Computed values

When O in an interstitial position complexed with N in an interstitial position (O_i–N_i) in diamond cubic silicon [Fd-3m] (charge 0, spin 1/2, about Cs symmetry, nucleus: Si with 1 N at 1.72 Å and 2 Si at 2.29 Å, with the most spin) is calculated with HSE06 (remark: this charge is never the stable one; the isotropic part lacks core polarization), the isotropic part of the ²⁹Si hyperfine tensor is -184 MHz and the ²⁹Si anisotropic HFCC A_aniso (A∥ = A_iso + 2A_aniso) is -49.8 MHz.
We ran r²SCAN on HSE06 geometries on a Mn substitutional on Si (Mn_Si) in β-silicon nitride (charge -1, spin 2, about Cs symmetry, nucleus: Si with 4 N at 1.69 to 1.74 Å, 3.04 Å from the atom with the most spin) (remark: the isotropic part lacks core polarization) and found that its isotropic part of the ²⁹Si hyperfine tensor is -6.37 MHz and its ²⁹Si anisotropic HFCC A_aniso (A∥ = A_iso + 2A_aniso) is -0.65 MHz.